Calculated properties

r²SCAN+rVV10 gives the reaction H* + Br* → HBr(g) (recombinative desorption) at the two atoms of one dimer (Ge-H and Sn-Br) on Ge(001)-(2×1) with no spectator adsorbates around the reaction site (slab model with a 2.56 nm² lateral cell) (remark: not checked against measurements; other bonds change too) a ΔE to the non-interacting products (reaction energy) of 2.00 eV.
r²SCAN+rVV10//rev-vdW-DF2 gives the reaction CH2CCH* → CHCCH* + H* on Ir(100) (remark: not checked against measurements) a reaction energy for separately adsorbed reactants and products of 0.24 eV.
RPBE//r²SCAN+rVV10 predicts that the reaction Cl* + H* → HCl(g) (recombinative desorption) at neighbouring atoms of two dimers in one row (Si-Cl and Si-H) on H-terminated Si0.25Ge0.75(001)-(2×1) apart from the reaction site, pseudomorphically strained to Si (−3.0%) (slab model with a 2.36 nm² lateral cell) (remark: not checked against measurements; one random arrangement of the alloy) has a ΔE to the non-interacting products (reaction energy) of 2.79 eV.
r²SCAN+rVV10 gives the reaction Ga-O + NH3 → Ga-NH2 + H-O of one molecule with one Ga-O bond in vitreous Ga2O3 (for one representative 2.01 Å Ga–O bond, attacked Ga coordinated by 6 O, leaving O by 3 Ga, at 112° and 136° to the breaking bond) (remark: this method missed its lab check on reaction energies; a learned potential made the glass; other bonds change too; the search is unsure in glasses with a metal; includes a lasting rearrangement of the glass) a reaction energy relative to the gas-phase molecule and the pristine glass (negative = exothermic) of 1.53 eV.
RPBE//rev-vdW-DF2 predicts that the reaction SiFI3* → SiFI2* + I* on Mo/Si-terminated tetragonal MoSi2(110) (remark: not checked against measurements) has a reaction energy for separately adsorbed reactants and products of -0.73 eV.
RPBE//rev-vdW-DF2 gives the reaction COOH* → CO2* + H* on Al-terminated Ni2Al3(10-11) (remark: not checked against measurements) a reaction energy for separately adsorbed reactants and products of -0.69 eV.
rev-vdW-DF2 predicts that the reaction AlH3(N(CH3)3)* → AlH3* + N(CH3)3* on Al/Cu-terminated η2-CuAl(001) (axes b < c < a) (remark: this method puts whole depositions too far uphill) has a reaction energy for separately adsorbed reactants and products of 0.14 eV.
r²SCAN+rVV10 gives the etch step (*Ge)SiF3 → *GeF + SiF2(g) (SiF2 leaving) on Ge(111), with one H on each top Ge atom (1.25 nm² cell) (remark: this method missed its lab check on desorption) a net energy change of the reaction ending in isolated products of 3.11 eV and an energy required to desorb the volatile reaction product of 0.38 eV.
r²SCAN+rVV10//rev-vdW-DF2 predicts that the reaction Cu(Me-amd)* + H* → Cu* + HMe-amd* on Al/Cu-terminated θ-CuAl2(101) (HMe-amd: N,N'-dimethylacetamidine, Me-amd: N,N'-dimethylacetamidinate) (remark: this method puts whole depositions too far uphill) has a reaction energy for separately adsorbed reactants and products of 0.71 eV.
RPBE//r²SCAN+rVV10 gives the etch step *Al + *OH + HF(g) + HF(g) → *Al-F + HF(g) + H2O(g) (HF turning OH into H2O, with a second HF as the proton's relay) on OH-terminated α-Al2O3(0001) (hydroxylated, 15.3 bridging groups per nm²) (periodic surface cell, 1.37 nm² in area) (remark: not checked against measurements) a reaction energy ΔE = E(separated products) − E(separated reactants), best site found of -0.83 eV.
optB88-vdW//rev-vdW-DF2 gives the decomposition of SiBr2* to SiBr* and Br* on the Sc/Si-terminated (010) surface of ScSi indexed with c < a < b (remark: not checked against measurements; an adsorbate has partly split) a reaction energy for separately adsorbed reactants and products of -1.33 eV.
rev-vdW-DF2 on r²SCAN+rVV10 geometries gives the reaction Ge-Se + H2 → Ge-H + H-Se of one molecule with one Ge-Se bond in vitreous GeSe (attack on Ge bonded to 2 Se and 1 Ge, at one 2.53 Å bond chosen for a low-energy TS, the leaving Se linking 2 Ge at 99°) (remark: the same calculation in r2SCAN+rVV10 missed its lab check on reaction energies; a learned potential made the glass) a reaction energy relative to the gas-phase molecule and the pristine glass (negative = exothermic) of 0.77 eV.
r²SCAN on r²SCAN+rVV10 geometries predicts that the reaction Si-N + H2S → Si-SH + H-N of one molecule with one Si-N bond in vitreous Si2N2O (attack at Si bearing 1 O and 3 N, one 1.73 Å bond chosen as representative, leaving N attached to 3 Si with its other bonds 108° and 111° from it) (remark: the same calculation in r2SCAN+rVV10 missed its lab check on reaction energies; a learned potential made the glass; the attacked bond doesn't fully break) has a reaction energy relative to the gas-phase molecule and the pristine glass (negative = exothermic) of 3.90 eV.
rev-vdW-DF2 predicts that the conversion of one adsorbed H2O2 to 2 adsorbed OH species on the rhodium (111) surface precovered by PF3 at an areal density of 3.0 per nm² (slab area 1.01 × 10⁻¹⁴ cm² per cell) (remark: not checked against measurements) has a reaction energy for separately adsorbed reactants and products of -2.81 eV.
RPBE//r²SCAN+rVV10 predicts that the etch step (*C)2(*CH)CH + I(g) → (*C)2(*CH)C• + HI(g) (I• taking H) on diamond(100)-(2×1) surface whose dimer atoms each carry one H (periodic surface cell, 1.01 nm² in area) (remark: not checked against measurements; without the halogen atom's spin-orbit coupling) has a ΔE (separated reactants → separated products) of 1.12 eV.
r²SCAN+rVV10 gives the reaction Ta-O + HCl → Ta-Cl + H-O of one molecule with one Ta-O bond in vitreous Ta2O5 (for one representative 1.87 Å Ta–O bond, attacked Ta coordinated by 6 O, leaving O by 2 Ta, Ta–O–Ta angle 135°) (remark: this method missed its lab check on reaction energies; a learned potential made the glass; other bonds change too; the search is unsure in glasses with a metal; the molecule splits at another bond first; the attacked bond doesn't fully break) a reaction energy relative to the gas-phase molecule and the pristine glass (negative = exothermic) of 1.00 eV.
optB88-vdW//rev-vdW-DF2 gives the reaction Ti(CH3CH(CH2)O)* → Ti* + CH3CH(CH2)O* on Si/Ti-terminated C54-TiSi2(131) (axes a < b < c) (remark: this method puts whole depositions too far uphill) a reaction energy for separately adsorbed reactants and products of 0.49 eV.
rev-vdW-DF2//r²SCAN+rVV10 gives the etch step HF(g) → F (on 1 Zr) + H (on 1 O) (HF splitting its H-F bond, starting over Zr and O) on fluorinated monoclinic ZrO2(001), with 7.5 bridging F per nm² (simulation box with 1.07 nm² in-plane area) (remark: not checked against measurements) an energy change on forming the product from the separated reactants of -1.33 eV.
RPBE//rev-vdW-DF2 predicts that the transfer of one hydrogen atom from CH3OH* to the surface, leaving CH2OH*, on Mo(321) initially covered with 2.4 Cp rings/nm² (slab area 1.67 × 10⁻¹⁴ cm² per cell) (remark: not checked against measurements; the layer has a lower arrangement that the search missed) has a reaction energy for separately adsorbed reactants and products of -0.05 eV.
RPBE//r²SCAN+rVV10 predicts that the etch step *SbH2 + *SbH → *Sb + SbH3(g) (SbH3 forming from SbH2 and a neighbouring SbH; once the site has reacted with 3 HCl) on bare (110) surface of GaSb (simulation box with 1.58 nm² in-plane area) (remark: not checked against measurements; other bonds change too; the initial surface may have a lower form) has a net energy change of the reaction ending in isolated products of 0.66 eV, a reaction energy (to the separated products, at the best site found) of -0.05 eV and a reaction energy to the adsorbed final state, before desorption of 0.86 eV.
optB88-vdW//rev-vdW-DF2 gives the reaction Ru(acac)* + H* → Ru* + Hacac* on Al/Ru-terminated RuAl(110) (Hacac: acetylacetone (enol), acac: acetylacetonate) (remark: this method puts whole depositions too far uphill) a reaction energy for separately adsorbed reactants and products of 0.76 eV.
r²SCAN+rVV10 predicts that the ligand transfer O* + NbF5 → O-NbF4* + F*, which hands F to a top In atom (originally bonded to 5 O) on bare bixbyite In2O3(111) (1.78 nm² cell) (remark: not checked against measurements; a halogen has also taken the site of a surface O) has a reaction energy relative to the separated reactants, at the most favorable site found of -2.17 eV.
optB88-vdW//rev-vdW-DF2 gives the reaction Ru(Me-amd)2(CO)2* → Ru(Me-amd)2(CO)* + CO* on Ru/Si-terminated CsCl-type RuSi(110) (Me-amd: N,N'-dimethylacetamidinate) (remark: this method puts whole depositions too far uphill) a reaction energy for separately adsorbed reactants and products of -2.39 eV.
optB88-vdW//rev-vdW-DF2 predicts that the reaction TaCp2* + H* → Ta(Cp)* + CpH* on N-terminated ε-TaN(10-11) (remark: this method puts whole depositions too far uphill) has a reaction energy for separately adsorbed reactants and products of 0.41 eV.